DFT results

r2SCAN meta-GGA run on molybdenum ditelluride, Al_Mo in a sheet, 25% Al finished: thickness between the outermost atoms = 3.601 Å, average distance from the impurity site to the 6 nearest atoms = 2.803 Å, per-atom area change ΔA/A0 = 5.657 %
WC run on As1 Bi2 Ti6 (P31m), As_Bi⁰, 27-atom cell finished: DOS within ~0.4 eV of EF = 0.980 states/eV per atom
DFT (PBEsol) run on Ge1 Pt1 Zr1 (P63mc) finished: DOS within ~0.4 eV of EF = 0.261 states/eV per atom
DFT (PBEsol) run on Sr3Ga2As4 (C2/m) finished: E_f = -0.82 eV/atom
AK13 run on As16 Cd7 Mn1 (C2), far pair finished: theoretical largest gap near EF = 0.751 eV, theoretical energy gap between occupied and unoccupied states = 0.751 eV
DFT (PBEsol) run on plutonium dioxide (Fm-3m), P_O, 6.25% P finished: cell length a = 5.382 Å, average distance from the impurity site to the 4 nearest atoms = 2.444 Å, per-atom volume change ΔV/V0 = 3.831 %
r2SCAN meta-GGA run on Al1 Au2, slab cut parallel to the (110) plane, about 8 Å thick, with Mg for the outermost Al (remark: doubtful) finished: DOS within ~0.2 eV of EF = 0.262 states/eV per atom
r2SCAN meta-GGA run on Sc7 Se12 Te2 Y7 (R3), far pair finished: DOS within ~0.4 eV of EF = 0.568 states/eV per atom
rev-vdW-DF2 run on Mo1 S1 Se3 W1 (P21/m), two-dimensional crystal, 2 layers finished: average electron effective mass = 0.81 m_e
HSE06 hybrid DFT run on MgTiNb2O8 (C2), neutral O vacancy (site 4 of 4), 24-atom cell, from the pure elements (remark: doubtful: it includes the strain energy of another functional's geometry) finished: formation energy = 5.13 eV
DFT-LDA run on Zr2TiMoC4 (C2/m), neutral Zr-on-Ti antisite, 32-atom cell, from the pure elements (remark: doubtful: it includes the strain energy of another functional's geometry) finished: formation energy = -0.20 eV
HSEsol run on Ga2AlP3 (Cc), (010) surface, 5.8 Å film finished: E_vac − E_VBM = 5.96 eV
HSE06 hybrid DFT run on Li6 P2 Se1 Te7 (Pm) finished: theoretical band gap = 1.62 eV
r²SCAN-L run on Mo1 Se2 Te2 W1 (Cm), two-dimensional crystal, 2 layers finished: E_vac − E_VBM = 4.93 eV
r2SCAN meta-GGA run on Br5 Cs2 In1 (I4mm) finished: E_f = -1.69 eV/atom
HSE06 hybrid DFT run on Cd2SnGeAs4 (I-42m), neutral Sn vacancy, 32-atom cell, from the pure elements (remark: doubtful: it includes the strain energy of another functional's geometry) finished: formation energy = 3.72 eV